Simulation summary

Q: What does r2SCAN+rVV10 on rescaled r2SCAN geometries give for interstitial F in Pd2Si [P-62m] (under 1 bar of F2, if no compound forms) (remark: not checked against measurements; beyond the dilute limit, so only a formal value)?
A: The log₁₀ solubility of F (F/host atomic ratio) at 100 °C is 12.6, the log₁₀ solubility of F (F/host atomic ratio) at 400 °C is 5.1 and the log₁₀ solubility of F (F/host atomic ratio) at 800 °C is 1.7.

Q: What does r2SCAN+rVV10 give for one gallium atom on an unsupported 1H-MoS2 monolayer with two neighbouring sulfur vacancies on the upper side (at the transition state for passing through)?
A: The vertical displacement from the sheet midplane, upward positive is 0.13 angstrom, the net atomic charge of Ga from Bader analysis is 0.32 e, the Hirshfeld moment on Ga is 0.04 μ_B, the total spin magnetic moment is 1 μ_B, the d_min(Ga–S) is 2.35 angstrom and the d_min(Ga–Mo) is 2.41 angstrom.

Q: What does ωB97M-V//ωB97X-D3(BJ) give for the gas-phase dissociation GaF3(CO)⁺ (in loosely held pieces) → GaF3⁺ + CO (remark: not checked against measurements; unsure, as CCSD(T) disagrees; DFT may falsely share the charge between the ion's pieces)?
A: The ΔE of dissociation at 0 K is 1.89 eV.

Task: estimate the GGA-PBEsol result for the W/Ti2ON/W trilayer of bcc W(110) and approximately 10 Å of Ti2ON quenched from the melt (the lowest in energy of 3 small samples, listed from the bottom up, close-packed rows parallel) (remark: the same calculation in r2SCAN missed its lab check; a learned potential made the glass; the film has reacted with the leads).
Answer: unrelaxed work of separation at the weakest rigid cut 4.06 J m-2, relaxed W_sep at the weakest rigid cut 1.86 J m-2, rigid work of separation between the lower W and the Ti2ON 6.10 J m-2 and unrelaxed work of separation of the Ti2ON/upper W interface 5.63 J m-2

Q: What does r2SCAN+rVV10 give for one Pd atom on free-standing monolayer 1H-MoS2 with O in place of one S of the upper face (where it lands from below)?
A: The net atomic charge of Pd from Bader analysis is 0.23 e, the Hirshfeld moment on Pd is 0.00 μ_B, the total spin magnetic moment is 0 μ_B, the d_min(Pd–S) is 2.31 angstrom and the d_min(Pd–Mo) is 2.80 angstrom.

Q: What does PBEsol + transition-state theory with r2SCAN vibrations give for the Al adatom on Al/Au-terminated fluorite AuAl2(110) (ideal cut) (remark: the same calculation in r2SCAN missed its lab check on pure metals' adatoms; this ideal face wouldn't be stable in equilibrium)?
A: The log10[Dd (cm²/s)] along [-110] at T = 300 °C is -6.2.

Task: estimate the scalar-relativistic r2SCAN result for an isolated pair of neutral F and Ba atoms (lowest electronic state found).
Answer: HOMO level at 1.1 Å separation -2.29 eV, HOMO level at 1.2 Å separation -2.28 eV, HOMO level at 1.3 Å separation -2.30 eV, HOMO level at 1.4 Å separation -2.34 eV, HOMO level at 1.5 Å separation -2.40 eV and HOMO level at 1.6 Å separation -2.48 eV

Q: What does r²SCAN give for a Sc-on-Zn substitution in indium gallium zinc oxide [R3m] (ordered model, charge +1)?
A: The off-center displacement of Sc is 0.07 angstrom.

Q: What does r2SCAN+rVV10//rev-vdW-DF2 give for the reaction CH3C(C)OH* → CH3CC* + OH* on Ru(0001) (remark: the same calculation in rev-vdW-DF2 missed its lab check)?
A: The intrinsic activation energy of the surface step, from the adsorbed reactant is 0.58 eV.

Q: What does a mean-field microkinetic model on optB88-vdW//rev-vdW-DF2 (worse than guessing on published processes) give for Ir thermal ALD process IrH(CO)4/O2/CH3OH on Ir(111) (doses: 10 Pa for 2 s then 100 Pa for 10 s then 100 Pa for 10 s, with 5 s purges) (remark: this model missed its lab check; the model has no sink for the precursor's carbon, so any that stays limits growth; unlimited, CVD-like growth from an endless supply of gas, with solid C favoured; the outcome rests on a by-product's vapour pressure, which is very unsure)?
A: The net Ir GPC at 400 °C is 120000 atoms/nm².

Task: estimate the PBEsol on r2SCAN geometries result for Mo-site Re at the energy barrier top for 1/2[11-1] shear on (112) in molybdenum [Im-3m] (remark: not checked against measurements).
Answer: ΔE_seg (site adjacent to the fault plane, nearest position, negative = segregation favored) -0.189 eV

Q: What does transition-state theory on r2SCAN+rVV10 (no better than guessing on published processes) give for the initial uptake of MoCl5 after the inhibitor butylphosphonic acid (100 Pa; a full layer wherever it stays) on bare Mo(110) versus amorphous Ta2O5 with 4.7 OH per nm² (precursor at 10 Pa) (remark: this method missed its lab check on sticking probabilities; first steps on ideal surfaces, not a film's selectivity; one patch of a glass that a learned potential made; the limits are for a further step that takes 1 s or no time; the slab has a lower form; this approach missed its lab check on selectivity; uptake on Ta2O5 may be too high)?
A: The lower limit of log10 of the uptake-rate ratio Mo(110)/Ta2O5 at 250 °C is -15.6 and the orders of magnitude by which uptake on Mo(110) is faster than on Ta2O5 at 250 °C, upper limit is 22.0.

Task: estimate the GGA-PBEsol result for the solute Au on the (111) surface of Ni [Fm-3m] (unreconstructed, with the A step (close-packed, with a square microfacet), on the vicinal (557) surface with terraces 12.0 Å wide, one Au per 7.3 Å of step, with Au in place of a step-edge Ni atom) (remark: converged only to about 0.04 eV).
Answer: WF shift vs. the pristine surface 0.06 eV

Task: estimate the B3LYP-D4/C-PCM result for the intermediate in the aqueous oxidation of the Ge-Ge bond of Ge(GeH3)F2-GeH3 (a cluster model of germanium) by HO2⁻ (3 further explicit waters, etchant at 1 mol/L, multistep oxidation; at this point: adduct).
Answer: Ge–Ge_LG distance (LG: leaving group) 2.436 angstrom, interatomic distance between Ge and O in the new bond 1.868 angstrom and angle θ between the newly formed bond and the bond to the leaving group (LG) 115 deg

Task: estimate the ωB97M-V//ωB97X-D3(BJ) result for the gas-phase dissociative ionization e⁻ + SiH3(NMe2) → SiH2(NMe2)⁺ + H + 2 e⁻ (remark: not checked against measurements).
Answer: thermodynamic threshold (T = 0 K) 9.98 eV

Q: What does r²SCAN give for interstitial Si in zinc-blende GaAs [F-43m] (remark: the guest may have taken a host atom's site)?
A: The nearest-neighbour Si–As distance, charge state 0 is 2.35 angstrom.